Calculated properties

Compound & Space group & Case & Functional & Remark & Substitution energy E_sub [eV] \\
\hline
Ba2CdO6Po & Fm-3m & Cl on the O site, 1-in-24 replacement & LDA & doubtful: it includes the strain energy of another functional's geometry & 1.64 \\